Compound	Space group	System	Functional	Remark	Result
Si in place of one Ti atom 1.8 Å below the Si-terminated C54-TiSi2(111) surface	-	axes a < b < c, Si relaxes off the site	r²SCAN+rVV10 on rescaled rev-vdW-DF2 geometries	the same calculation in rev-vdW-DF2 missed its lab check on pure metals; the clean surface is partly reconstructed	substitution energy of Si for Ti relative to bulk Si and bulk Ti 3.87 eV; energy change on moving the impurity to this site from an equivalent site 4.7 Å below the surface -0.58 eV
a-Ta2O5 (4.7 OH/nm²)	-	reaction OH* + Hacac → acac* + H2O (Hacac = acetylacetone (enol)), 1.27 nm² cell	HSE06-D3(BJ)//r²SCAN+rVV10	r2SCAN+rVV10 missed its lab check on barriers; one patch of a glass that a learned potential made; the slab has a lower form	activation barrier from the adsorbed state 0.44 eV; ΔETS (vs. separated reactants) -1.02 eV
the reaction IrO(CH2CHCH2)* → Ir(CH2CHCH2)* + O* on Ir(211)	-	-	RPBE//rev-vdW-DF2	this method puts whole depositions too far uphill	reaction energy E_rxn, non-interacting separate adsorbates -0.89 eV
a-InGaZnO (In:Ga:Zn = 1:3:2)	-	O atom (neighbours Ga at 1.81 Å (which has 4 O), In at 2.11 Å (5 O), In at 2.34 Å (5 O); 2.06 Å from the defect) at an O vacancy (charge +2; the missing O was bonded to 1 In, 1 Ga and 1 Zn; nearest metals Zn at 1.7 Å, Ga at 2.0 Å, In at 2.3 Å, Ga at 2.6 Å and Ga at 2.8 Å)	HSE06 on r²SCAN geometries	such values missed their lab check; a learned potential made the glass	C_Q(¹⁷O) 6.62 MHz; ηQ 0.41
Al3Zr	I4/mmm	randomly placed Al atoms on Zr sites, D023 structure, 12.0 per 100 lattice sites, or 48% of the Zr sites	LDA on PBEsol geometries	-	Fermi-level DOS per atom 0.41 states/(eV atom)
Si(100)-(2×1), with one H on each dimer atom	-	etch step (*Ge)2(*SiH)SiH + HCl(g) → (*Ge)2SiHCl + *SiH2 (HCl breaking the Si-Si dimer bond; Ge in place of two of the site's Si neighbours), 1.18 nm² cell	transition-state theory on HSE06-D3(BJ)//r²SCAN+rVV10	r2SCAN+rVV10 missed its lab check on barriers	log10 of the rate in s⁻¹ at which a free site reacts over the barrier with the gas at 1 Torr, 25 °C -17.6; log10 of the rate in s⁻¹ at which a free site reacts over the barrier with the gas at 1 Torr, 250 °C -8.7; log10 of the rate in s⁻¹ at which a free site reacts over the barrier with the gas at 1 Torr, 600 °C -3.9; log10 of the kinetic constant in s⁻¹ for the adsorbed molecule passing over the barrier at 25 °C -11.5; log10 of the kinetic constant in s⁻¹ for the adsorbed molecule passing over the barrier at 250 °C -1.7
short-circuited WN(0001)/Hf0.5Zr0.5O2(001)/WN(0001) capacitor with a polar Pca2_1 film and W-terminated electrodes	-	8 cation planes thick, ordered alloy, NiAs-type WN strained to fit the film, abrupt single-domain model, polarization counted from cubic fluorite	PBEsol in Quantum ESPRESSO on r²SCAN+rVV10 geometries	the same calculation in HSE06 missed its lab check; the electrode is strained by up to 7.2%	conduction-band offset from the electrode Fermi level (P away from the interface) 1.87 eV; n-type Schottky barrier with polarisation pointing towards the interface 1.81 eV; p-type SBH (polarization away from the interface) 2.20 eV; p-type Schottky barrier with polarisation pointing towards the interface 2.26 eV
I⁻ production by DEA to gas-phase SiHFClI with SiHFCl as the neutral fragment	-	-	CCSD(T)//ωB97X-D3(BJ)	not checked against measurements	thermochemical threshold Eth(0 K) 0.28 eV
gaseous Al(CH3CH(CH3)O)I2	-	10 Pa in 100 Pa of N2	unimolecular rate theory on ωB97M-V//PBE0-D3(BJ)	this method missed its lab check on main-group rates	log10 of the summed rate of all one-step unimolecular decomposition pathways in s⁻¹ at 100 °C -6.1; log10 of the summed rate of all one-step unimolecular decomposition pathways in s⁻¹ at 200 °C -0.9; log10 of the summed rate of all one-step unimolecular decomposition pathways in s⁻¹ at 300 °C 1.8; log10 of the summed rate of all one-step unimolecular decomposition pathways in s⁻¹ at 400 °C 3.4; temperature at which the total single-step unimolecular decomposition rate constant reaches 0.01 s⁻¹ 175 °C
clean Ta-terminated θ-TaN(0001) surface with an adsorbed Ag_3 cluster	-	lowest form found, unreacted with the surface	PBEsol	the same calculation in r2SCAN+rVV10 missed its lab check	−E_form per atom of the adsorbed cluster, relative to isolated adatoms (positive = stable) 0.06 eV; detachment energy of one atom to an isolated adatom 0.14 eV; formation energy per atom relative to the bulk metal -0.37 eV; mean adsorption energy per atom relative to free atoms (positive = exothermic) 3.46 eV
wurtzite GaN	P63mc	Mg on Ga's site next to a vacancy of N, charge +1, spin 1/2, about Cs symmetry, nucleus: N with 4 Ga at 1.90 to 1.97 Å, 1.9 Å from the atom with the most spin, mean of 2 alike	HSE06	this charge is never the stable one	¹⁴N principal hyperfine coupling constant (smallest in magnitude) 3.78 MHz; ¹⁴N principal hyperfine coupling constant (middle by magnitude) 3.83 MHz; principal ¹⁴N hyperfine coupling constant of largest magnitude 8.63 MHz; core polarisation term of the ¹⁴N isotropic HFCC -1.45 MHz
process BF2I(g) + e⁻ → BFI(g) + F⁺(g) + 2e⁻	-	-	ωB97M-V//ωB97X-D3(BJ)	not checked against measurements	thermochemical threshold Eth(0 K) 24.60 eV
bare NiSi (010) substrate (Pnma axes, b < a, c)	-	O atom (in OH; bonded to H, and to Si of the surface; donating an H bond to O) of reacted EtCOOH (split into C3H5O (on Ni and Si) and OH (on Si)), coverage 0.89 per nm²	r²SCAN ΔSCF on r²SCAN+rVV10 geometries	its lab check passed, but had no case like this; the thin slab distorts; the surface is metastable, as it has a lower form; other products may be lower	O 1s binding energy (referenced to the Fermi level, calibrated to one measured line) 531.24 eV
amorphous Si3N4 with surface densities of 4.3 NH2 and 4.3 NH per nm²	-	reaction [C4H10N]H* + RuO4 → [C4H10N]ORuO2(OH)* at a full inhibitor layer of butylamine (bound by BuNH2 → C4H11N*; 1.7 per nm²), less one molecule per cell,, 1.16 nm² cell, gas at 10 Pa	transition-state theory on HSE06-D3(BJ)//r²SCAN+rVV10	not checked against measurements; a higher saddle may lie on the way; a lower path may exist; an unconfirmed saddle; its edge-sharing tetrahedra may be unusually reactive; one patch of a glass that a learned potential made; the adsorbed precursor is ionized, so this holds only at about one per cell; the slab has a lower form; with estimated vibrations	kB T² d ln k/dT for the reaction from the adsorbed state at 250 °C 0.73 eV; log10 of the forward rate constant from the adsorbed state (s⁻¹) at 250 °C 4.1
aqueous-phase [CrOF5]−	-	octahedral, singlet	ωB97M-V/SMD//B3LYP-D4 with no outer waters	-	smallest Cr–F Wiberg bond index (WBI) 0.42; maximum Cr–F bond order (Wiberg) 0.68; Cr–O(oxo) WBI 2.10
amorphous InGaZnO4 (cooled at 3 K/ps)	-	Ga atom (bonded to 5 O; to 4 O without the defect; 3.67 Å from the defect) at an O vacancy (charge 0; the missing O was bonded to 2 In and 1 Zn; nearest metals In at 1.8 Å, In at 1.9 Å, Zn at 2.0 Å, Ga at 3.0 Å and Zn at 3.4 Å)	LAK on r²SCAN geometries	such values missed their lab check; a learned potential made the glass	⁷¹Ga QCC (C_Q) -15.3 MHz
cubic NiAl	Pm-3m	in tension along [110], other stresses relaxed	r2SCAN	past the first instability in r2SCAN	transverse strain ε⊥ orthogonal to [001] and the load under an applied tensile strain of 25% 0.5 %; transverse strain ε⊥ orthogonal to [001] and the load under an applied tensile strain of 27.5% 0.3 %
further H atom added to Rh(111) with an existing H coverage of 12.7 atoms nm⁻²	-	1.57 nm² cell	RPBE//rev-vdW-DF2	the same calculation in rev-vdW-DF2 missed its lab check on clean surfaces	energy of formation from H2(g) -0.31 eV
PtAl	P213	free-standing 1.09 nm diameter [111] nanowire, 54 atoms per repeat, as Al27Pt27, 300 K, current along the wire	r2SCAN	not checked against measurements; partly reconstructed from the ideal cut; the k-mesh may miscount a channel	ballistic Landauer conductance at μ − EF = -0.2 eV 2.42 G₀; ballistic Landauer conductance at μ − EF = -0.1 eV 2.37 G₀; ballistic Landauer conductance at μ − EF = +0.1 eV 2.12 G₀; ballistic Landauer conductance at μ − EF = +0.2 eV 2.80 G₀
the aqueous cleavage of the Si-O bond of SiF3-OSi(OH)2F (a cluster model of SiO2) by water (helped by H3PO4)	-	3 further explicit waters, etchant at 1 mol/L, associative path	LC-ωPBE-D3(BJ)/SMD//B3LYP-D4	this method missed its lab check; no saddle was found, so a constrained structure stands in for it	first transition-state free energy referenced to the reactants at infinite separation (silicon–oxygen bond formation, 25 °C) 35.2 kJ/mol
neutral Xe atom interacting with a neutral Bi atom in vacuum	-	lowest electronic state found, relative to the separate atoms	scalar-relativistic MP2	not checked against measurements; lacks spin-orbit coupling, which matters here	E_int at R = 2 Å 11.43 eV; E_int at R = 2.2 Å 6.071 eV; E_int at R = 2.4 Å 3.439 eV; E_int at R = 2.6 Å 2.206 eV; E_int at R = 2.8 Å 1.525 eV; E_int at R = 3 Å 0.844 eV
amorphous In-Ga oxide (In:Ga = 3:1)	-	In atom (bonded to 5 O; 3.00 Å from the defect) at an O vacancy holding one H (charge -1; as H on metal; the missing O was bonded to 1 In and 2 Ga; nearest metals Ga at 1.7 Å, Ga at 1.9 Å, In at 2.0 Å, In at 3.2 Å and Ga at 3.2 Å)	r2SCAN	such values missed their lab check, which had only other elements; a learned potential made the glass; it may ionize in a larger cell; metals trap two of the electrons, and in HSE06 such forms are almost never as stable as charge +1	¹¹⁵In quadrupolar coupling constant C_Q -177 MHz; ηQ 0.88
gaseous MoCp2F2⁻	-	quartet, rearranged, anion of: bis(cyclopentadienyl)difluoromolybdenum	ωB97X-D3(BJ)	-	zero-point vibrational energy 4.636 eV
cubic Al	Fm-3m	in compression along [100], other stresses relaxed	PBEsol	-	true stress in compression at 11.3% strain 8.27 GPa; true stress in compression at 12% strain 8.22 GPa; true stress in compression at 12.5% strain 7.96 GPa; true stress in compression at 13% strain 7.54 GPa; true stress in compression at 14% strain 6.35 GPa
dissociation of adsorbed HCOOH into adsorbed HCOO and H on F-precovered Mo(110) (7.1 F atoms per nm²)	-	1.12 nm² cell	RPBE//rev-vdW-DF2	the layer rearranges into a higher form than its reference, and a lower one may exist; further bonds break past the saddle	barrier height from the adsorbed reactant to the transition state 0.79 eV; reverse barrier height, Eb,rev, from products at infinite separation on the surface 1.53 eV; change in transition-state energy from the clean surface, with both energies relative to the gas 0.86 eV
supported Sn cluster of 2 atoms on α-SiO2(101) (cristobalite) with 4.9 single SiOH/nm²	-	lowest heaped or upright form	r²SCAN+rVV10	-	minimum Sn–Sn distance within the cluster 2.77 Å; shortest bond length to surface H 2.69 Å; total Bader charge of the cluster 0.12 e; Σm_Hirshfeld over the cluster atoms (spin only) 1.8 Bohr magnetons; metal–support adhesion energy of the whole cluster, with the free cluster held in its adsorbed shape (positive if bound) 0.49 eV
YNiB4	I4/mmm	r2SCAN structure	PBEsol	-	specific Sharvin conductance, (001) plane 0.325 ×10¹⁵ S/m²; specific Sharvin conductance, (100) plane 0.325 ×10¹⁵ S/m²; specific Sharvin conductance, (110) plane 0.317 ×10¹⁵ S/m²; specific Sharvin conductance, (101) plane 0.339 ×10¹⁵ S/m²; specific Sharvin conductance, (111) plane 0.332 ×10¹⁵ S/m²
a-InGaZnO (In:Ga:Zn = 4:1:1)	-	O atom (bonded to 3 In and 1 Ga at 1.92 to 2.44 Å), defect-free, quenched sample 2	r2SCAN	such values missed their lab check; a learned potential made the glass	C_Q(¹⁷O) -1.97 MHz; ηQ 0.65
freestanding (001)-oriented Hf0.5Zr0.5O2 thin film 6 cation layers thick, cut from the ferroelectric orthorhombic Pca2_1 phase	-	polar axis c, Hf and Zr in alternate planes, with 1 × (Cl⁻ added on the positive face and H⁺ added on the negative face) per 26 Å² cell	HSE06 on r²SCAN+rVV10 geometries	this method missed its lab check; sensitive to the arrangement of H; the k-mesh can miss a band edge	IP (bulk VBM, P⁺ surface) 7.91 eV; E_vac − E_VBM(bulk) at the negative polar surface 7.46 eV
Langmuir–Hinshelwood step Si3H8* + Cl* → SiH3SiH2SiH2* + HCl* on the Ni-terminated (100) face of δ-Ni2Si (lattice parameters b < a < c)	-	-	r²SCAN+rVV10//rev-vdW-DF2	not checked against measurements; an adsorbate has partly split	reaction energy E_rxn, non-interacting separate adsorbates 0.42 eV
a-GaZnO (Ga:Zn = 5:1)	-	Ga atom (neighbours O at 1.82, 1.83 and 1.84 Å; nearest metal Ga at 2.80 Å; 1.68 Å from the defect) at an O vacancy holding one H (charge 0; as H on metal; the missing O was bonded to 2 Ga and 1 Zn; nearest metals Ga at 1.7 Å, Ga at 1.8 Å, Zn at 2.4 Å, Ga at 2.9 Å and Ga at 3.1 Å)	r2SCAN	not checked against measurements; a learned potential made the glass; this method's Ga and In couplings were 30 to 70% too small in two measured radicals; the isotropic part lacks core polarization; this form is never the stable one in HSE06	A_iso(⁶⁹Ga) 520 MHz; principal hyperfine parameter Aii(⁶⁹Ga), smallest by absolute value 466 MHz; intermediate-magnitude principal component of the gallium-69 hyperfine interaction 472 MHz; ⁶⁹Ga hyperfine principal value (largest in magnitude) 623 MHz
gas-phase reaction GaCl2(OSiH3) → GaCl(OSiH3) + Cl	-	-	ωB97M-V//PBE0-D3(BJ)	not checked against measurements	bond strength as the dissociation enthalpy at T = 298 K 406.3 kJ/mol; ΔGr at 298 K and 1 bar 367 kJ/mol; ΔGr at 500 K and 1 bar 339 kJ/mol; ΔGr at 700 K and 1 bar 312 kJ/mol